Calculated properties

Task: estimate the r2SCAN+U result for MoNb₂O₆ (P2/c).
Answer: shear modulus G 90 GPa and modulus of elasticity in tension 232 GPa

Task: estimate the HSE06 result for Ba₃Ga₂O₆ (I4/mmm).
Answer: calculated minimum direct band gap 2.95 eV